| formula | space group | system | functional | remark | Franck–Condon relaxation energy in charge state -1 after a vertical transition from charge state -2 [eV] | S (q = -1, from the q = -2 geometry) | ħΩ (charge -1, -1/-2 configuration coordinate) [meV] | Franck–Condon relaxation energy in charge state -2 after a vertical transition from charge state -1 [eV] | S (q = -2, from the q = -1 geometry) | ħΩ (charge -2, -1/-2 configuration coordinate) [meV] |
|---|---|---|---|---|---|---|---|---|---|---|
| 4H-SiC | P63mc | P on Si's site next to a vacancy of Si, on the hexagonal site of Si and the quasi-cubic site of Si, net spin 2 μB at charge -1 and 1 μB at charge -2 | DFT (r2SCAN) | such values missed their lab check | 0.29 | 3.9 | 64 | 0.26 | 3.4 | 66 |